Simulation summary

Compound & Symmetry & System & Method & Remark & Result \\
\hline
beta-Ga$_2$O$_3$ & C2/m & Ca–Li complex (Ca$_{\mathrm{Ga}}$–Li$_{\mathrm{i}}$), charge +1, spin 1/2, on the Ga site with 6 O at a mean 2.00 Å, about C1 symmetry, nucleus: Li with 4 O at 1.74 to 2.26 Å and 3 Ga at 2.34 to 2.54 Å, part of the defect, 5.21 Å from the atom with the most spin & PBEsol on HSE06 geometries & - & isotropic ⁷Li hyperfine coupling a -0.02 MHz; axial ⁷Li hyperfine coupling b (A∥ = a + 2b) 0.15 MHz; quadrupole coupling eQVzz/h of ⁷Li -0.43 MHz; net spin on the atom (in its Voronoi cell) 0.000 electrons \\
MgO & Fm-3m & Li on Mg's site next to Li on Mg's site, charge 0, spin 1, about D2h symmetry, nucleus: Li with 4 O at 1.99 to 2.12 Å, part of the defect, 2.38 Å from the atom with the most spin, mean of 2 alike & HSE06 & HSE06, which gave the structure, may spread the hole too far & isotropic ⁷Li hyperfine coupling a -2.62 MHz; axial ⁷Li hyperfine coupling b (A∥ = a + 2b) -0.78 MHz; quadrupole coupling eQVzz/h of ⁷Li -0.08 MHz; net spin on the atom (in its Voronoi cell) 0.000 electrons; net s spin on the atom (in its PAW sphere) -0.001 electrons; net p spin on the atom (in its PAW sphere) -0.001 electrons \\
wurtzite AlN & - & C–Li complex (C$_{\mathrm{N}}$–Li$_{\mathrm{Al}}$), charge -2, spin 1/2, about C3v symmetry, nucleus: Li with 3 N at 1.99 to 2.00 Å and 1 C at 2.21 Å, part of the defect, 2.21 Å from the atom with the most spin & r2SCAN on HSE06 geometries & - & isotropic ⁷Li hyperfine coupling a 5.61 MHz; axial ⁷Li hyperfine coupling b (A∥ = a + 2b) 4.41 MHz; quadrupole coupling eQVzz/h of ⁷Li -0.26 MHz; net spin on the atom (in its Voronoi cell) 0.074 electrons \\